First-principles data

Q: What does r²SCAN give for ordered PdGe0.5Si0.5 (100) (space group P2_1, no. 4) (9.8 Å film) (remark: doubtful: it includes the strain energy of another functional's geometry)?
A: The surface energy is 0.64 J/m2.

Task: estimate the LDA result for the (10-10) surface of ScGaN2 (space group R-3m) (5.4 Å film).
Answer: computed direct band gap 0.940 eV

Q: What does PBEsol give for the (11-20) surface of TiCu (space group P-6m2) (7.9 Å film)?
A: The density of states within about 0.2 eV of the Fermi energy is 1.183 states/eV per atom.

Q: What does AM05 give for TiTaSi4 (110) (space group F222, no. 22) (4.1 Å film)?
A: The electron work function is 3.88 eV.

Task: estimate the PBE result for alpha′-CoFe.
Answer: density of states within about 0.2 eV of the Fermi energy 0.689 states/eV per atom, average vF 3.572 10⁵ m/s, spin polarisation near the Fermi level -57.22 % and largest single-site spin moment (m_max) 2.805 μB
When it is measured, the ordered moment is 2.8 μB (for Fe, ordered alloy, approximate, neutron diffraction and magnetization).

Task: estimate the SevenNet-0 (machine-learned potential) result for ordered SnSe0.25S0.75 (space group Pm-3m, no. 221).
Answer: atomic volume 25.7 Å³/atom

Q: What does HSE06@PBE give for B1 NaF (001) (7.0 Å film)?
A: The CBM depth below vacuum is 0.99 eV.

Q: What does HSE06@PBE give for ordered Hf0.5Zr0.5O2 (010) (space group Pmmn, no. 59) (3.6 Å film)?
A: The ionisation energy is 7.41 eV.

Task: estimate the GFN1-xTB (tight binding) result for CuAu-ordered GaP0.5As0.5.
Answer: atomic volume 23.2 Å³/atom

Q: What does PBE give for LaLuO3 (space group P21/m)?
A: The atomic volume is 14.8 Å³/atom.

Task: estimate the HSE06@PBE result for a sheet of WSeTe (space group P-3m1) (4 layers).
Answer: ionisation energy 4.24 eV

Q: What does RPBE give for a (110)-oriented slab of LiRuGa2 (about 11 Å thick, with In for the outermost Ga)?
A: The electron work function is 3.73 eV.

Task: estimate the PBEsol result for ZrTiN (100) (space group Cmmm, no. 65) (10.4 Å film).
Answer: density of states within about 0.2 eV of the Fermi energy 0.684 states/eV per atom

Task: estimate the rSCAN result for 2H-AlN (10-10) (13.5 Å film).
Answer: CBM depth below vacuum 2.79 eV
Experimentally, AlN (wurtzite, P63mc) has an electron affinity of 1.9 eV (298 K).

Task: estimate the PET-OMat-S (machine-learned potential) result for tetragonal BaFe2As2 (101) (space group I4/mmm, no. 139) (7.6 Å film).
Answer: surface energy 0.75 J/m2

Q: What does PBE give for Mo_Nb in ordered LiTa0.5Nb0.5O3 (space group R3, no. 146) (1 in 4)?
A: The a-axis length is 5.182 Å, the c-axis length is 13.93 Å, the mean dopant-site bond length (CN = 6) is 1.981 Å and the relative change in volume per atom is -0.472 %.